{"formula": "AgNb2C", "sg": "P63/mmc, no. 194", "xc": "PET-OMat-S (machine-learned potential)", "bulk modulus [GPa]": 142}
{"formula": "Zn4SSe3", "sg": "I-42m", "xc": "DD-r2SCANH", "calculated band gap [eV]": 3.03}
{"formula": "YCuP2", "sg": "I-4m2", "xc": "r²SCAN", "density of states within about 0.2 eV of the Fermi level [states/eV per atom]": 0.208}
{"formula": "Zn2CdMg2O5", "sg": "I-4m2, no. 119", "xc": "r2SCAN+D3(BJ)", "mean electron effective mass [m_e]": 0.27}
{"formula": "Bi2SnHg", "sg": "I-42d, no. 122", "xc": "optB86b-vdW", "remark": "doubtful: it includes the strain energy of another functional's geometry", "formation energy [eV/atom]": 0.17}
{"formula": "zinc metavanadate", "sg": "C2, no. 5", "case": "(100) biaxial strain, ε = +1.5%", "xc": "PBEsol", "lattice constant b [Å]": 3.660, "lattice constant c [Å]": 6.838, "density [g/cm³]": 3.520, "mean distance to the nearest neighbour [Å]": 1.738, "shortest distance from O to its first shell of neighbours [Å]": 1.652, "longest distance from O to its first shell of neighbours [Å]": 1.972}
{"formula": "SnCl3Br", "sg": "Pmn21, no. 31", "case": "under 1.5 GPa pressure", "xc": "HSE06+D3", "calculated band gap [eV]": 4.17}
{"formula": "HgMg2O3", "sg": "Cmcm, no. 63", "xc": "N12-SX", "calculated band gap [eV]": 0.00}
{"formula": "tetraarsenic triselenide", "sg": "R-3m, no. 166", "case": "under 6 GPa pressure", "xc": "HSE06+D3(BJ)", "calculated band gap [eV]": 0.00}
{"formula": "Ge3Si5", "sg": "R3m, no. 160", "xc": "PBEsol", "formation energy [eV/atom]": 0.01}
{"formula": "HgNi4Sb", "sg": "C2/m, no. 12", "xc": "HSE06", "calculated band gap [eV]": 0.00}
{"formula": "B5N2P2As", "sg": "I-4m2, no. 119", "case": "uniaxial strain ε = -1% along [001]", "xc": "r²SCAN", "remark": "without LO-TO splitting", "highest zone-center phonon frequency [cm-1]": 945}